First-principles data

When TiAuZn (space group P-62m) is calculated with DFT (r2SCAN), the net spin moment (with spin-orbit coupling) is 0.24 μB per formula unit.
We ran DFT (r2SCAN) on Ni2IrS4 (space group Imma) and found that its net spin moment (with spin-orbit coupling) is 0.69 μB per formula unit.
When Fe2ScSnO6 (space group P1) is calculated with r2SCAN+U, the net spin moment (with spin-orbit coupling) is 1.00 μB per formula unit.
When PbCr3S5 (space group C2/m) is calculated with DFT (r2SCAN), the net spin moment (with spin-orbit coupling) is 0.11 μB per formula unit.
When V2Ir3Pt3 (space group Pm) is calculated with DFT (r2SCAN), the net spin moment (with spin-orbit coupling) is 0.59 μB per formula unit.
When Ac3PN5 (space group I4/mcm) is calculated with DFT (r2SCAN), the net spin moment (with spin-orbit coupling) is 0.96 μB per formula unit.
When Y5BTe2 (space group Pbam) is calculated with r2SCAN+rVV10, the net spin moment (with spin-orbit coupling) is 0.99 μB per formula unit.
We ran r2SCAN+rVV10 on La6IrTe2 (space group P-62m) and found that its net spin moment (with spin-orbit coupling) is 0.06 μB per formula unit.
When RhNb5Te12 (space group C2/m) is calculated with r2SCAN+rVV10, the net spin moment (with spin-orbit coupling) is 1.06 μB per formula unit.
We ran DFT (r2SCAN) on HfTa4Ru5 (space group P4/mmm) and found that its net spin moment (with spin-orbit coupling) is 0.23 μB per formula unit.
We ran DFT (r2SCAN) on TaFe2B2 (space group P21/m) and found that its net spin moment (with spin-orbit coupling) is 0.72 μB per formula unit.
When Rb4Pa3NpS12 (space group Im-3m) is calculated with r2SCAN+rVV10, the net spin moment (with spin-orbit coupling) is 0.96 μB per formula unit.
We ran r2SCAN+rVV10 on Sr6Sb2AsS (space group P21/c) and found that its net spin moment (with spin-orbit coupling) is 0.97 μB per formula unit.
When Hf4CuC2S (space group P-6m2) is calculated with DFT (r2SCAN), the net spin moment (with spin-orbit coupling) is 0.00 μB per formula unit.
We ran r2SCAN+U on Cs2PbV3F12 (space group C2/m) and found that its net spin moment (with spin-orbit coupling) is 7.00 μB per formula unit.
We ran DFT (r2SCAN) on Sr5Pd2Sn (space group I4/mcm) and found that its net spin moment (with spin-orbit coupling) is 0.11 μB per formula unit.
We ran DFT (r2SCAN) on Ru6Cu3Sb8 (space group P-3m1) and found that its net spin moment (with spin-orbit coupling) is 0.16 μB per formula unit.
We ran DFT (r2SCAN) on Ba8Pd4Pt (space group R-3m) and found that its net spin moment (with spin-orbit coupling) is 0.61 μB per formula unit.
When Al8Ta6O27F (space group P1) is calculated with DFT (r2SCAN), the net spin moment (with spin-orbit coupling) is 1.00 μB per formula unit.
When Y5PtCu2 (space group I4/mcm) is calculated with DFT (r2SCAN), the net spin moment (with spin-orbit coupling) is 1.48 μB per formula unit.
We ran DFT (r2SCAN) on Am2O2I (space group C2/m) and found that its net spin moment (with spin-orbit coupling) is 12.70 μB per formula unit.
When La6PdSb2 (space group P-62m) is calculated with r2SCAN+rVV10, the net spin moment (with spin-orbit coupling) is 0.72 μB per formula unit.
When La12Co6Bi (space group Im-3) is calculated with DFT (r2SCAN), the net spin moment (with spin-orbit coupling) is 0.70 μB per formula unit.
When La6HfO12 (space group R-3) is calculated with DFT (r2SCAN), the net spin moment (with spin-orbit coupling) is 1.98 μB per formula unit.